DFT results

- C-doped Σ13 (510)[001] symmetric tilt grain boundary of bcc Mo, interstitially segregated, 3.95 solute atoms per square nanometre: r²SCAN nearest-neighbor C-Mo distance (shortest) 2.19 Å, q<sub>Bader</sub>(C solute) -1.49 e, grain boundary expansion relative to the clean boundary, measured along the boundary normal 0.07 Å